With HSE06 ΔSCF on r2SCAN geometries, we obtain for an In atom (with a share of the trapped electrons; neighbours O at 2.13, 2.14 and 2.15 Å; nearest metal Ga at 2.64 Å; 2.62 Å from the defect) at interstitial H (charge -1; as a hydroxyl; nearest metals Zn at 2.5 Å, Ga at 2.5 Å, In at 2.6 Å, In at 2.7 Å and Zn at 3.0 Å) in low-density amorphous InGaZnO₄ (5.24 g/cm³) (remark: not checked against measurements; a learned potential made the glass; metals trap two of the electrons, and in HSE06 such forms are almost never as stable as charge +1; includes a lasting rearrangement of the glass; without the cell's charged background, about 0.2 eV higher per unit of positive charge) a ΔEB(In 3d) with respect to the pristine-film In average of -0.05 eV.